Calculated properties

## gaseous Si(OH)2, name: dihydroxosilicon
PBE0-D3(BJ)//ωB97X-D3(BJ) results
remark: not checked against measurements
vertical IP: 9.58 eV
adiabatic ionization energy: 8.94 eV

## polar orthorhombic (Pca21) HfO2 with Sc on 12.5% of the cation sites and Nb on 12.5% of the cation sites, zero stress, single Hf24Sc4Nb4O64 SQS, homogeneous polarization switching via Pbcm, O ions crossing the cation planes
HSE06 on r2SCAN+rVV10 geometries results
computed E_gap (at the transition state): 4.54 eV

## 4H-SiC, Ge substituting for C, 4H polytype, hexagonal carbon site, q = +2, 2 unpaired spins, without phonon-carrier scattering, defect density 1e20 cm⁻³
HSE06 (partly with r2SCAN force constants) + T-matrix and Boltzmann transport results
remark: the same calculation in r2SCAN missed its lab check on dopants that give free carriers; the defect's scattering is probably a little low; leaves out scattering by the defect's spin or reorientation; rough, as its electronic state depends on the k-points; the force constants are rough
lattice thermal conductivity perpendicular to the c axis at 300 K: 80.6 W m⁻¹ K⁻¹
c-axis lattice thermal conductivity κL at 300 K: 67.5 W m⁻¹ K⁻¹

## gaseous Sc(dmae)3, dmae: 2-dimethylaminoethoxo
PBE0-D3(BJ) results
min. d(Sc-O) (central atom–ligand): 1.968 Å
largest Sc-O separation between central Sc and a ligand O: 1.994 Å
min. d(Sc-N) (central atom–ligand): 2.390 Å
largest Sc-N separation between central Sc and a ligand N: 2.623 Å
IAO charge on the central Sc: 1.35 e
net atomic charge of the central scandium atom by Bader partitioning: 2.09 e